Task: estimate the HSE06 result for Cd<sub>2</sub>HgS<sub>2</sub>Te (Cm) (P = 3 GPa).
Answer: calculated band gap 1.0 eV

Task: estimate the PET-MAD-S 1.6 (machine-learned potential) result for SbTlF<sub>6</sub> (R-3).
Answer: volume 18 Å³/atom

Q: What does PBEsol give for Hf<sub>6</sub>NiBi<sub>2</sub> (P-62m)?
A: The energy of formation is -0.3 eV/atom.

Task: estimate the rVV10 result for C<sub>18</sub>H<sub>10</sub>Br<sub>2</sub>N<sub>2</sub>O<sub>4</sub> (P2<sub>1</sub>/c).
Answer: density 2.090 g/cm³, mean distance to the nearest neighbour 1.220 Å, lattice constant a 12.11 Å, lattice constant b 3.825 Å, lattice constant c 17.86 Å and β of the conventional cell 113.3 °

Q: What does PET-OMat-S (machine-learned potential) give for chalcopyrite AgAlTe<sub>2</sub>?
A: The shear modulus (Hill average) is 16.20 GPa, the Young's modulus (Hill average) is 43.08 GPa, the elastic constant C11 is 57.16 GPa, the elastic constant C12 is 36.35 GPa, the elastic constant C13 is 35.16 GPa and the elastic constant C33 is 52.85 GPa.

Task: estimate the r2SCAN+D3(BJ) result for NbW2MoSe8 (Imm2).
Answer: energy of formation -0.7 eV/atom

Q: What does HSE06 give for Sr2AlNbO6 (Fm-3m)?
A: The calculated smallest direct gap is 4.610 eV, the shear modulus (Hill average) is 116.2 GPa, the Young's modulus (Hill average) is 288.5 GPa, the elastic constant C11 is 316.1 GPa, the elastic constant C12 is 120.5 GPa and the elastic constant C44 is 130.4 GPa.

Q: What does PBEsol give for Zr<sub>3</sub>Ga<sub>4</sub> (Immm)?
A: The density of states within about 0.2 eV of the Fermi level is 0.459 states/eV per atom.

Q: What does r²SCAN give for Sc<sub>4</sub>AgNi<sub>2</sub>Li (R-3m)?
A: The density is 4.894 g/cm³, the mean distance to the nearest neighbour is 2.776 Å, the lattice constant a is 4.610 Å, the lattice constant c is 22.78 Å and the mean distance from the Li site to its 8 nearest neighbours is 2.818 Å.

Q: What does SCAN give for CoAl<sub>2</sub> (I4/mmm) (in the unit cell of RuAl<sub>2</sub>)?
A: The density of states within about 0.2 eV of the Fermi level is 0.153 states/eV per atom, the mean Fermi velocity is 6.798 10⁵ m/s, the spin polarisation near the Fermi level is 85.46 % and the largest spin moment on one atom is 1.125 μB.

Q: What does r²SCAN give for CuSbN<sub>2</sub> (I-42d)?
A: The volume is 13 Å³/atom.

Q: What does PBEsol give for Co<sub>3</sub>Au<sub>3</sub>Sn<sub>2</sub> (Pm) (in the unit cell of Co<sub>3</sub>Cu<sub>3</sub>Sn<sub>2</sub>)?
A: The mean distance to the nearest neighbour is 2.518 Å and the mean distance from the Au site to its 12 nearest neighbours is 2.649 Å.

Task: estimate the PBEsol result for FeTi2Ga2 (P4/mbm) (-1.5% biaxial strain in the (001) plane).
Answer: calculated band gap 0.0 eV

Q: What does MS-B86bl give for CrFe<sub>2</sub>Si<sub>3</sub> (Cmmm)?
A: The volume is 14 Å³/atom.

Q: What does PBEsol give for BeSiSb2 (Aem2)?
A: The volume is 24 Å³/atom.

Task: estimate the HISS result for C<sub>10</sub>H<sub>6</sub>O<sub>6</sub> (C2/c).
Answer: calculated band gap 3.5 eV

Q: What does LDA give for rock-salt YSe (Fm-3m) (at 4.5 GPa) (remark: without LO-TO splitting)?
A: The top optical phonon is 240 cm-1.

Q: What does r²SCAN give for Ti<sub>2</sub>Co<sub>7</sub> (Fmmm) (remark: doubtful)?
A: The net moment is 1.1 μB/atom.

Task: estimate the N12 result for HfCoGa2 (Cmcm).
Answer: density of states within about 0.2 eV of the Fermi level 0.474 states/eV per atom

Q: What does vdW-DF-cx give for CdMg3S2Te2 (R3m)?
A: The volume is 28 Å³/atom.

Q: What does PBEsol give for Au<sub>2</sub>ZnSiSe<sub>2</sub>Te<sub>2</sub> (C2)?
A: The elastic Debye temperature is 158.9 K.

Q: What does PET-OMat-S (machine-learned potential) give for ordered In<sub>0.5</sub>Ga<sub>0.5</sub>As (R-3m)?
A: The volume is 22 Å³/atom.

Q: What does HISS give for MgCd<sub>4</sub>S<sub>4</sub>Te (R3m) (under uniaxial strain of -1.2% in the [0001] direction)?
A: The calculated smallest direct gap is 1.276 eV, the energy relative to the unstrained cell is 0.836 meV/atom and the uniaxial stress, positive in tension is -0.836 GPa.

Q: What does MACE-MPA-0 (machine-learned potential) give for Au<sub>2</sub>Cu<sub>2</sub>O<sub>3</sub> (I4<sub>1</sub>/amd) (remark: without LO-TO splitting)?
A: The top optical phonon is 515 cm-1.